clean Ru(0001) surface, surface Ru atom (bonded to 9 Ru, and to F of the adsorbate; level with the adsorbate-free surface's top heavy atom; one of 8 alike) beside the adsorbed product of the step WF5* → WF4* + F* (earlier: WF6 dissociates at its bond to F), coverage 0.99 per nm² by RPBE ΔSCF on r2SCAN+rVV10 geometries (remark: its lab check passed, but had no case like this; the product may have lower forms) -> Ru 3d5/2 XPS peak position on a Fermi-referenced binding-energy scale calibrated with one measured line 279.75 eV, binding energy offset of the ruthenium 3d5/2 photoemission peak from the substrate's own peak -0.25 eV
rutile-type TiO2 with 1 substitutional Sr on the Ti sublattice and 1 vacancy on the O sublattice per 8-formula-unit cell, lowest arrangement found, stress-free, space group Cm, the ideal rutile cell's axes a ≤ b by GGA-PBEsol (remark: the same calculation in PBEsol on the r2SCAN+rVV10 structure missed its lab check) -> optical dielectric constant ε_opt (E ∥ a) 5.20, electronic dielectric constant ε∞ along b 5.20, optical dielectric constant along the c axis 5.76